Calculated properties

Fe3CoB4 (Pm), +1% uniaxial strain along [001]
functional: PBE
largest B–ligand distance in the first coordination shell: 1.800 Å
⟨ε$_{⊥}$⟩: -0.312 %

GaAl$_{2}$B$_{3}$N$_{6}$ (Amm2), P = 4 GPa
functional: PBE+D3(BJ)
largest B–ligand distance in the first coordination shell: 1.668 Å
relative volume variation: -8.928 %

B$_{4}$As$_{3}$Sb (Cm), -1% (001) biaxial strain
functional: PBEsol
largest B–ligand distance in the first coordination shell: 2.228 Å
out-of-plane strain normal to (001): 0.438 %

FeCoB2 (P21/m), +2% uniaxial strain along [100]
functional: PBE
largest B–ligand distance in the first coordination shell: 1.814 Å
⟨ε$_{⊥}$⟩: -0.653 %

WCr$_{2}$B$_{3}$ (Amm2), +2% (001) biaxial strain
functional: PBEsol
largest B–ligand distance in the first coordination shell: 1.852 Å
out-of-plane strain normal to (001): -1.285 %

AlB$_{3}$N$_{4}$ (Pmm2)
functional: PBE+D3(BJ)
largest B–ligand distance in the first coordination shell: 1.579 Å

FeB$_{2}$ (Pnma), -1% (010) biaxial strain
functional: r2SCAN
largest B–ligand distance in the first coordination shell: 2.193 Å
out-of-plane strain normal to (010): 0.426 %

Ti5NiBSi2 (Amm2), +2% biaxial strain in the (001) plane
functional: PBEsol
largest B–ligand distance in the first coordination shell: 2.513 Å
out-of-plane strain normal to (001): -1.588 %

β-WB (Cmcm), at 20 GPa
functional: r2SCAN
largest B–ligand distance in the first coordination shell: 1.833 Å
relative volume variation: -4.899 %

BPO$_{4}$ (I222)
functional: PBE+D3(BJ)
largest B–ligand distance in the first coordination shell: 1.508 Å

AlBN2 (Pmmn), at 2 GPa
functional: rev-vdW-DF2
largest B–ligand distance in the first coordination shell: 1.541 Å
relative volume variation: -3.737 %

BC$_{2}$As (Pmm2), +1% (100) biaxial strain
functional: PBEsol
largest B–ligand distance in the first coordination shell: 1.700 Å
out-of-plane strain normal to (100): -0.283 %

Mg$_{3}$B$_{5}$C (Amm2), -2.4% (010) biaxial strain
functional: PBE
largest B–ligand distance in the first coordination shell: 1.745 Å
out-of-plane strain normal to (010): 0.517 %

TaMnB2 (Amm2), -0.75% biaxial strain in the (010) plane
functional: PBEsol
largest B–ligand distance in the first coordination shell: 1.785 Å
out-of-plane strain normal to (010): 0.562 %

B$_{4}$N$_{3}$As (Pmm2), +1% (100) biaxial strain
functional: PBEsol
largest B–ligand distance in the first coordination shell: 1.697 Å
out-of-plane strain normal to (100): -0.681 %

WCrB$_{8}$ (C2/m), +1.6% (010) biaxial strain
functional: PBEsol
largest B–ligand distance in the first coordination shell: 2.321 Å
out-of-plane strain normal to (010): -0.690 %